First-principles data

Crystal; Space group; System; Method; Remark; Mean electron mass [electron masses]
ordered In0.5Ga0.5S0.5Se0.5; #186; -; rVV10; -; 0.10
ordered Ge0.5Si0.5O2; #22; -; PBE; -; 0.39
MgHgCd2Te4; I-4; -; WC; -; 0.06
24H-CdI2; P3m1; sheet, 1 layer; r²SCAN+D3(BJ); -; 0.47
GeBiSbTe4; #160; -; rev-vdW-DF2; -; 0.10
Ag2SbPS6; #8; -; MS2; -; 0.76
LiZnPTeSe3; P1; -; PBEsol; -; 0.83
ordered Zr0.5Ti0.5NCl; #25; freestanding sheet, 1L; PBE+D3(BJ); -; 0.32
AlInZnO4; #74; -; PBE; -; 0.24
ordered Sn0.5Si0.5O2; #5; -; mBJ; -; 0.90
ordered Si0.5Ge1.5N2O; #1; -; PBE+D3; -; 0.39
VMgAsO6; #8; -; PBEsol; -; 2.89
2H-WSSe; -; -; GLLB-SC; -; 0.49
Ba2OI2; #72; -; PBE+D3; doubtful; 0.57
Al3Ga2InP6; #8; -; LDA; -; 0.24
ordered RbAuI2.5Cl0.5; #8; -; r2SCAN; -; 0.25